First-principles data

According to r2SCAN, a neutral Ca vacancy in Ca$_3$Ni$_3$Si$_2$ (space group No. 62) (site 4c at 0.14 0.25 0.43, Ca-rich) has a defect formation energy (no ionic relaxation) of 2.33 eV. At the r2SCAN level, a neutral Sn vacancy in Ni$_4$Sn$_2$Sr (space group No. 140) (Sn-rich) shows a defect formation energy (no ionic relaxation) of 3.66 eV. At the r2SCAN level, a neutral Ge vacancy in Ge$_4$Hf$_3$Ni$_4$ (space group No. 71) (site 4h at 0 0.2 0.5, Ge-rich) shows a defect formation energy (no ionic relaxation) of 3.41 eV. According to r2SCAN, a neutral Ti vacancy in O$_4$SnTi (space group No. 109) (Ti-rich) has a defect formation energy (no ionic relaxation) of 17.48 eV and a ΔM$_{net}$ of 2 μB. At the r2SCAN level, a neutral Al vacancy in Al$_2$Fe$_3$Ge (space group No. 194) (Al-rich) shows a defect formation energy (no ionic relaxation) of 2.94 eV. At the r2SCAN level, a neutral Ga vacancy in InGaN2 (space group Pmc21) (Ga-rich) shows a defect formation energy (no ionic relaxation) of 8.19 eV. According to r2SCAN, a neutral Si vacancy in 4H-CSi (site 2b at 1/3 2/3 0.25, Si-rich) has a defect formation energy (no ionic relaxation) of 8.38 eV and a ΔM$_{net}$ of 0.0 μB. According to r2SCAN, a neutral Ir vacancy in Al$_4$Co$_2$IrNi (space group No. 166) (Ir-rich) has a defect formation energy (no ionic relaxation) of 2.95 eV.